- orthorhombic MgSc3C4 (space group #71): r²SCAN interband ε2 (0.5 eV) 36, interband ε2 (0.75 eV) 30, interband ε2 (1 eV) 20, interband ε2 (1.25 eV) 14, interband ε2 (1.5 eV) 14, interband ε2 (2 eV) 11
- La2Ru2Ga3 (space group P-1): r²SCAN interband ε2 (0.5 eV) 54, interband ε2 (0.75 eV) 45, interband ε2 (1 eV) 33, interband ε2 (1.25 eV) 32, interband ε2 (1.5 eV) 26, interband ε2 (2 eV) 21
- trigonal CuPd2Mg6 (space group #164): r²SCAN interband ε2 (0.5 eV) 66, interband ε2 (0.75 eV) 23, interband ε2 (1 eV) 16, interband ε2 (1.25 eV) 11, interband ε2 (1.5 eV) 8.9, interband ε2 (2 eV) 15
- trigonal Zn2YbP2 (space group #164): r²SCAN interband ε2 (0.5 eV) 12, interband ε2 (0.75 eV) 7.2, interband ε2 (1 eV) 6.3, interband ε2 (1.25 eV) 5.2, interband ε2 (1.5 eV) 4.4, interband ε2 (2 eV) 4.7
- Mg3InGa12 (space group P4/mmm): r²SCAN interband ε2 (3 eV) 6.1, interband ε2 (5 eV) 1.5
- tetragonal Zn2KGe2 (space group #139): r²SCAN interband ε2 (0.5 eV) 5.4, interband ε2 (0.75 eV) 6.7, interband ε2 (1 eV) 6.9, interband ε2 (1.25 eV) 6.8, interband ε2 (1.5 eV) 4.3, interband ε2 (2 eV) 9.9
- Fe3Rh (space group P4/mmm): r²SCAN interband ε2 (3 eV) 19, interband ε2 (5 eV) 6.9
- tetragonal Al2Ir2Sr (space group #139): r²SCAN interband ε2 (3 eV) 14, interband ε2 (5 eV) 6.0